DFT results

1. (11-20)-oriented ordered Mg₀.₅Zn₀.₅O surface (space group No. 156), 8.2 Å film: PBE0@PBE VBM depth below vacuum 7.61 eV
2. (1 1 0)-oriented rock-salt barium monoselenide surface, 14.1 Å film: DFT-r2SCAN VBM depth below vacuum 4.06 eV; vs expt.: BaSe (cubic, Fm-3m): ionisation energy 4.7 eV (298 K, photoelectric threshold)
3. (11-20)-oriented ordered Cd₀.₅Zn₀.₅Te surface (space group No. 160), 6.6 Å film: RPBE VBM depth below vacuum 5.11 eV
4. YSc2In3N6 (space group C2/m), (100) surface, 20.9 Å film: DFT-PBEsol VBM depth below vacuum 4.40 eV
5. (0 1 0)-oriented ordered GaP₀.₄As₀.₆ surface (space group No. 8), 3.9 Å film: PBEsol+D3 VBM depth below vacuum 5.38 eV
6. (0001)-oriented InCu₃O₂ surface (space group No. 166), 9.8 Å film: DFT-PBEsol VBM depth below vacuum 4.65 eV
7. cadmium germanium nitride (CdGeN₂) (space group No. 160), (11-20) facet, 6.7 Å film: DFT (LDA) VBM depth below vacuum 5.65 eV
8. LiGaO2 (space group I41/amd), (001) surface, 4.3 Å film: DFT-r2SCAN VBM depth below vacuum 6.00 eV
9. SiGeO4 (space group P21), (100) surface, 4.4 Å film: HSEsol VBM depth below vacuum 9.75 eV
10. boron nitride (BN), film, in (110) orientation,, about 8 Å thick, with Al for the outermost B: DFT-r2SCAN VBM depth below vacuum 2.82 eV
11. (0 0 1)-oriented Sr₂PdO₃ surface (space group No. 71), 12.7 Å film: DFT-PBEsol VBM depth below vacuum 2.86 eV
12. 1T-stannic selenide, 2D form, 1 layer: r2SCAN+D3(BJ) VBM depth below vacuum 6.33 eV